Simulation summary

Q: What does PBEsol on r2SCAN+rVV10 geometries give for a free-standing (101) film of 8 cation layers cut from polar orthorhombic (Pca21) HfO2 (polar axis c, with 1 HF taken up on each face per 36 Å² cell) (remark: not checked against measurements)?
A: The bulk energy of the parent phase with respect to monoclinic P21/c bulk is 60.0 meV per cation.

Task: estimate the one-shot HSE06 on r2SCAN+rVV10 orbitals and geometries result for a free-standing (100) film of 6 cation layers cut from polar orthorhombic (Pca21) ZrO2 (polar axis c, with 1 × (O added as a peroxide) on each face per 26 Å² cell) (remark: not checked against measurements).
Answer: bulk energy of the parent phase with respect to monoclinic P21/c bulk 62.4 meV per cation